Simulation summary

Sb substituting for Ge in Sn2CGe in P-4m2 (1 in 8) was studied in PBE+D3, where its D(E) averaged from about 0.4 eV below to about 0.4 eV above E_F equals 0.198 states/eV per atom.